First-principles data

PBEsol gives SnSiO$_{4}$ (space group Cmmm) (uniaxial [001] strain of +0.5%) a V/N of 10.0 Å³/atom.